Computed values

Task: estimate the r2SCAN result for the neutral H interstitial (H$_{\mathrm{i}}$) in rhombohedral GeSi$_{13}$ [R3] (28-atom supercell).
Answer: maximum atomic displacement in the host lattice 0.469 angstrom

Task: estimate the LDA result for LaCo2SiP [I4mm].
Answer: magnetic moment per atom 0.23 μB per atom